Simulation summary

Pu3KCl8 (Pm-3m, cubic) | r²SCAN+rVV10 | magnetisation μ0M 0.61 T | DOS spin polarization at EF 100 %